Computed values

r2SCAN meta-GGA predicts that a substitutional rhenium impurity at the gallium site in beta-Ga₂O₃ (lowest formation energy configuration for each q) (remark: the supercell may bias an open shell's anisotropy; not checked against measurements) has a change in formation energy per unit tensile biaxial strain in the (001) plane for charge state +3 with the Fermi level at the valence band maximum of -60 meV/% and a linear coefficient of E_f(ε) for uniaxial stress in the [100] direction, ε > 0 in tension, charge state +3, ε_F at the VBM of 38 meV/%. HSE06 hybrid DFT gives a substitutional tin impurity at the zinc site in wurtzite ZnO (space group P6₃mc) (lowest formation energy configuration for each q) (remark: unreliable, as a carrier is only weakly bound; not checked against measurements) a change in formation energy per unit tensile biaxial strain in the (001) plane for charge state +1 with the Fermi level at the valence band maximum of -145 meV/% and a linear coefficient of E_f(ε) for uniaxial stress in the [100] direction, ε > 0 in tension, charge state +1, ε_F at the VBM of -41 meV/%. HSE06 hybrid DFT gives interstitial Co in α-Al2O3 (space group R-3c) (in its lowest form at each charge) (remark: the supercell may bias an open shell's anisotropy; not checked against measurements) a change in formation energy per unit tensile biaxial strain in the (001) plane for charge state +1 with the Fermi level at the valence band maximum of -90 meV/% and a linear coefficient of E_f(ε) for uniaxial stress in the [100] direction, ε > 0 in tension, charge state +1, ε_F at the VBM of -31 meV/%. r2SCAN meta-GGA gives a substitutional vanadium impurity at the silicon site in α-quartz SiO₂ (space group P3₂21) (lowest formation energy configuration for each q) (remark: the supercell may bias an open shell's anisotropy; not checked against measurements) a rate of change of formation energy with (001) in-plane biaxial tensile strain at charge 0 of -53 meV/%, a dE_f/dε for uniaxial stress ∥ [100] (ε > 0 in tension, q = 0, min. over orientations) of -32 meV/% and a dE_f/dε for uniaxial stress ∥ [100] (ε > 0 in tension, q = 0, max. over orientations) of -1 meV/%. DD-r²SCAN predicts that a substitutional tellurium impurity at the oxygen site in monoclinic ZrO₂ (lowest formation energy configuration for each q) (remark: the supercell may bias an open shell's anisotropy; not checked against measurements) has a change in formation energy per unit tensile biaxial strain in the (001) plane for charge state -1 with the Fermi level at the valence band maximum of -480 meV/% and a linear coefficient of E_f(ε) for uniaxial stress in the [100] direction, ε > 0 in tension, charge state -1, ε_F at the VBM of -112 meV/%. HSEsol gives a complex of a substitutional fluorine impurity at the oxygen site and the germanium vacancy in rutile GeO₂ (space group P4₂/mnm) (lowest formation energy configuration for each q) (remark: the supercell may bias an open shell's anisotropy; not checked against measurements) a change in formation energy per unit tensile biaxial strain in the (001) plane for charge state -2 with the Fermi level at the valence band maximum of -206 meV/%, a lowest slope of formation energy vs. tensile strain among defect orientations, uniaxial stress along [100], charge -2, Fermi level at the valence band maximum of -67 meV/% and a strain coefficient of the formation energy (tension positive) for uniaxial loading along [100] with free lateral relaxation, most positive over orientations, charge -2, Fermi level at E_V of -41 meV/%. HSE06 hybrid DFT predicts that the ruthenium interstitial in baddeleyite-type HfO₂ (lowest formation energy configuration for each q) (remark: the supercell may bias an open shell's anisotropy; not checked against measurements) has a change in formation energy per unit tensile biaxial strain in the (001) plane for charge state +1 with the Fermi level at the valence band maximum of -162 meV/% and a linear coefficient of E_f(ε) for uniaxial stress in the [100] direction, ε > 0 in tension, charge state +1, ε_F at the VBM of -71 meV/%. r2SCAN meta-GGA predicts that vanadium (V, which isn't a vacancy) on Si's site in β-Si3N4 (space group P63/m) (in its lowest form at each charge) (remark: the supercell may bias an open shell's anisotropy; not checked against measurements) has a change in formation energy per unit tensile biaxial strain in the (001) plane for charge state -1 with the Fermi level at the valence band maximum of -165 meV/%, a lowest slope of formation energy vs. tensile strain among defect orientations, uniaxial stress along [100], charge -1, Fermi level at the valence band maximum of -96 meV/% and a strain coefficient of the formation energy (tension positive) for uniaxial loading along [100] with free lateral relaxation, most positive over orientations, charge -1, Fermi level at E_V of -15 meV/%.